uncovered MgO(100) surface, reaction H2O → OH* + H* (dissociative adsorption), cell cross-section 1.41 nm² parallel to the surface; r2SCAN+rVV10 (remark: not checked against measurements); adsorption energy before reaction (negative if bound) -0.65 eV
IrO₂ (iridium oxide) [#136], interstitial C, most stable site, C taken from diamond; RPBE on rescaled r2SCAN geometries (remark: not checked against measurements); solution energy E_sol excluding zero-point energy 3.57 eV
ordered Mg₀.₇₅Cd₀.₂₅Te [#215], Ti atom occupying a Mg lattice site, alloy with an ordered atomic arrangement; DD-RSH-CAM (remark: this method missed its lab check); maximum stable charge state 1 e; lowest charge state that is stable 0.00 e
baddeleyite (zirconia), pair made of a Hf atom occupying a Zr lattice site and a Ta atom occupying a Zr lattice site, charge +1, atom: Ta with 7 O at 1.94 to 2.22 Å, part of the defect; PBEsol ΔSCF on r2SCAN geometries (remark: such values missed their lab check, which had only other elements; the frozen core may make Ta's shifts 10 to 20% too large); Ta 4f core-level shift with respect to Ta_Zr in the +1 charge state -0.01 eV
(101) surface of α-cristobalite SiO₂ with 4.9 Q³ silanols/nm², band of the bend of SH bonded to Hf (mixed with the bend of OH bonded to Hf and Si; one mode per cell) at the reacting site after the step O-Hf(OMe)3* + H2S → O-Hf(OMe)2(SH)* + MeOH (earlier: Hf(OMe)4 monomer binds at O-H and loses OMe as MeOH), cell covering 1.6 square nanometres; rev-vdW-DF2 (remark: such values missed their lab check in r2SCAN+rVV10; the product may have lower forms; less sure, as it couples to atoms that were held); vibrational frequency in the harmonic approximation 529 1/cm
fluorine interstitial defect in amorphous In-Ga-Zn oxide of metal composition In:Ga:Zn = 1:2:1, avg. over sites; HSE06 (relaxed in HSE06) + transition-state theory with r2SCAN prefactors (remark: a learned potential made the glass; not checked against measurements; a lower hop is often missed; one hop doesn't show how mobile it is); log10 of the F hopping rate in s⁻¹ over the lowest barrier, charge state -1, at 100 °C 0.4; log10 of the F hopping rate in s⁻¹ over the lowest barrier, charge state -1, at 250 °C 3.9; log10 of the F hopping rate in s⁻¹ over the lowest barrier, charge state -1, at 400 °C 5.9
Al₀.₂₅Ga₀.₇₅N(0001)–Al₂O₃ interface structure, O atom (bonded to 4 Al at 1.88 to 2.17 Å; 2.4 Å from the defect's centre; 3.2 Å into the amorphous Al2O3 from the interface at the N face (000-1) of Al0.25Ga0.75N) at an O vacancy (charge 0; 1.7 Å into the amorphous Al2O3 from the interface at the N face (000-1) of Al0.25Ga0.75N) in a stack; HSE06 ΔSCF (remark: atoms' shifts narrowly missed their lab check; one small model of the interface; the glass has partly ordered; atoms move off their sites; a bond of the stack has broken); ΔBE(O 1s) vs. the interior mean of defect-free amorphous Al₂O₃ 1.35 eV
free-standing (111) slab of polar orthorhombic (Pca21) HfO₂ with 6 cation layers, P along c, adsorption of 1 OH⁻ on the P+ surface and 1 H⁺ on the P− surface per 45 Å²; r2SCAN+rVV10 (remark: the same calculation in HSE06 missed its lab check; sensitive to the arrangement of H; the k-mesh can miss a band edge); IP (bulk VBM, P⁺ surface) 7.05 eV; IP (bulk VBM, P⁻ surface) 6.50 eV